Computed values

## orthorhombic Pd3Rb2Te4 (Fddd), +2% uniaxial strain along [100]
PBE results
hole mass (harmonic mean over directions): 0.756 m_e
energy relative to the unstrained cell: 0.768 meV/atom
uniaxial stress, positive in tension: 0.383 GPa

## rhombohedral Al3In2As4Sb (R3m), +0.8% uniaxial strain along [11-20]
PBEsol results
energy relative to the unstrained cell: 0.426 meV/atom
uniaxial stress, positive in tension: 0.658 GPa

## monoclinic MoVSe4 (P2_1/m), on the lattice of WMoSe4
PBE+D3(BJ) results
magnetic moment: 0.13 μB/atom

## Ba2PSbS6 (Fm-3m)
revPBE+D3(BJ) results
density of states within about 0.2 eV of the Fermi level: 0.456 states/eV per atom

## trigonal NbMnBr6 (P-31m)
PBE results
remark: doubtful
density of states within about 0.2 eV of the Fermi level: 0.273 states/eV per atom
spin polarisation near the Fermi level: -95.61 %

## CaHf2O5 (Cmcm), +1.5% biaxial strain in the (001) plane
r2SCAN results
mean in-plane stress, positive in tension: 4.550 GPa

## orthorhombic Ni5Co4Fe2Mn (Pmmm), at 8 GPa
MEAM (force field) results
volume: 10.8 Å³/atom

## rhombohedral Zr2Hf3N5 (R-3m)
LDA results
density of states within about 0.2 eV of the Fermi level: 0.294 states/eV per atom